formula & case & theory & remark & net Ru deposition per ALD cycle at 100 °C [atoms/nm²] & net Ru deposition per ALD cycle at 200 °C [atoms/nm²] & net Ru deposition per ALD cycle at 300 °C [atoms/nm²] & net Ru deposition per ALD cycle at 400 °C [atoms/nm²] \\
\hline
thermal Ru ALD on Ru(10-11) using sequential pulses of (ethylbenzene)(1,3-butadiene)Ru(0), O2 and H2 & doses: 10 Pa for 2 s then 100 Pa for 10 s then 100 Pa for 10 s, with 5 s purges, PhEt: ethylbenzene & a mean-field microkinetic model on RPBE//rev-vdW-DF2 (worse than guessing on published processes) & this model missed its lab check; the precursor already loosens a ligand as it lands; the model has no sink for the precursor's carbon, so any that stays limits growth; saturation is unsure, as dense layers rebuild the surface; self-limited growth & 0.97 & 2.6 & 4.6 & 2.0 \\